{"formula": "Y2ZrAs3", "sg": "I4/mmm", "xc": "PET-OMAD-S (machine-learned potential)", "second-order elastic constant C44 [GPa]": 35.24, "Poisson's ratio (Voigt–Reuss–Hill average)": 0.258, "longitudinal wave speed cL in a polycrystal [km/s]": 5.166, "transverse elastic wave velocity in the polycrystal [km/s]": 2.950, "Debye characteristic temperature from elastic data [K]": 347.8}
{"formula": "TiTa2N", "sg": "P4/nmm", "xc": "PET-OMAD-S (machine-learned potential)", "second-order elastic constant C44 [GPa]": 77.24, "Poisson's ratio (Voigt–Reuss–Hill average)": 0.345, "longitudinal wave speed cL in a polycrystal [km/s]": 4.765, "transverse elastic wave velocity in the polycrystal [km/s]": 2.318, "Debye characteristic temperature from elastic data [K]": 323.4}
{"formula": "SrMgAu2Si2", "sg": "P-3m1", "xc": "PET-OMat-S (machine-learned potential)", "second-order elastic constant C44 [GPa]": 25.50, "Poisson's ratio (Voigt–Reuss–Hill average)": 0.300, "longitudinal wave speed cL in a polycrystal [km/s]": 3.888, "transverse elastic wave velocity in the polycrystal [km/s]": 2.079, "Debye characteristic temperature from elastic data [K]": 252.0}
{"formula": "Cd3ZnS3Te", "sg": "P3m1", "xc": "Stillinger-Weber (force field)", "second-order elastic constant C44 [GPa]": 28.70, "Poisson's ratio (Voigt–Reuss–Hill average)": 0.295, "longitudinal wave speed cL in a polycrystal [km/s]": 4.714, "transverse elastic wave velocity in the polycrystal [km/s]": 2.542, "Debye characteristic temperature from elastic data [K]": 287.6}
{"formula": "RbNaLiSb", "sg": "R3m", "xc": "PET-OMat-S (machine-learned potential)", "second-order elastic constant C44 [GPa]": 3.24, "Poisson's ratio (Voigt–Reuss–Hill average)": 0.246, "longitudinal wave speed cL in a polycrystal [km/s]": 2.867, "transverse elastic wave velocity in the polycrystal [km/s]": 1.663, "Debye characteristic temperature from elastic data [K]": 166.0}
{"formula": "BaCaAg2P2", "sg": "P-3m1", "xc": "PET-OMAD-S (machine-learned potential)", "second-order elastic constant C44 [GPa]": 33.43, "Poisson's ratio (Voigt–Reuss–Hill average)": 0.259, "longitudinal wave speed cL in a polycrystal [km/s]": 4.384, "transverse elastic wave velocity in the polycrystal [km/s]": 2.502, "Debye characteristic temperature from elastic data [K]": 293.4}
{"formula": "InGa5BP7", "sg": "R3m", "xc": "PET-OMAD-S (machine-learned potential)", "second-order elastic constant C44 [GPa]": 40.29, "Poisson's ratio (Voigt–Reuss–Hill average)": 0.270, "Vickers hardness HV from an empirical formula [GPa]": 6.660, "longitudinal wave speed cL in a polycrystal [km/s]": 5.772, "transverse elastic wave velocity in the polycrystal [km/s]": 3.242, "Debye characteristic temperature from elastic data [K]": 398.8}
{"formula": "SnGeSi6", "sg": "P-42m", "xc": "DFT-PBEsol", "second-order elastic constant C44 [GPa]": 61.20, "Poisson's ratio (Voigt–Reuss–Hill average)": 0.241, "Vickers hardness HV from an empirical formula [GPa]": 7.650, "longitudinal wave speed cL in a polycrystal [km/s]": 6.600, "transverse elastic wave velocity in the polycrystal [km/s]": 3.856, "Debye characteristic temperature from elastic data [K]": 454.9}
{"formula": "Zn4Se2STe", "sg": "I-42m", "xc": "Stillinger-Weber (force field)", "second-order elastic constant C44 [GPa]": 41.06, "highest Γ-point phonon frequency of the simulation cell [1/cm]": 419.3, "alloy formation enthalpy from the I-42m parent compounds Zn4Se3Te and Zn4S3Te [meV/atom]": -0.915, "Poisson's ratio (Voigt–Reuss–Hill average)": 0.308, "longitudinal wave speed cL in a polycrystal [km/s]": 4.860, "transverse elastic wave velocity in the polycrystal [km/s]": 2.560}
{"formula": "Sc2SnN", "sg": "R-3m", "xc": "SevenNet-0 (machine-learned potential)", "second-order elastic constant C44 [GPa]": 37.85, "Poisson's ratio (Voigt–Reuss–Hill average)": 0.361, "longitudinal wave speed cL in a polycrystal [km/s]": 6.012, "transverse elastic wave velocity in the polycrystal [km/s]": 2.807, "Debye characteristic temperature from elastic data [K]": 364.2}
{"formula": "Mg3Hg2Se5", "sg": "I-4m2", "xc": "PET-MAD-S 1.6 (machine-learned potential)", "second-order elastic constant C44 [GPa]": 24.23, "Poisson's ratio (Voigt–Reuss–Hill average)": 0.346, "longitudinal wave speed cL in a polycrystal [km/s]": 3.626, "transverse elastic wave velocity in the polycrystal [km/s]": 1.757, "Debye characteristic temperature from elastic data [K]": 194.3}
{"formula": "SrCu2", "sg": "P6/mmm", "xc": "SevenNet-0 (machine-learned potential)", "second-order elastic constant C44 [GPa]": 18.27, "Poisson's ratio (Voigt–Reuss–Hill average)": 0.356, "longitudinal wave speed cL in a polycrystal [km/s]": 3.574, "transverse elastic wave velocity in the polycrystal [km/s]": 1.689, "Debye characteristic temperature from elastic data [K]": 200.7}